low-density a-InGaZnO$_{4}$ model with ρ = 4.75 g·cm⁻³, In atom (neighbours O at 2.09, 2.14 and 2.31 Å; nearest metal Ga at 3.15 Å; 3.17 Å from the defect) with the most spin in its sphere at an O vacancy holding one H (charge 0; as H on metal; the missing O was bonded to 2 In and 1 Ga; nearest metals Ga at 1.6 Å, In at 2.3 Å, In at 3.2 Å, Ga at 3.3 Å and In at 3.6 Å) / HSE06 on r²SCAN geometries (remark: a learned potential made the glass; this form is never the stable one in HSE06) / atomic s spin population ρ$_{s}$ in the PAW sphere: 0.281 electrons / l = 1 projected spin population in the atom's PAW augmentation sphere: 0.059 electrons / d contribution to the atomic spin moment inside the PAW sphere: 0.006 electrons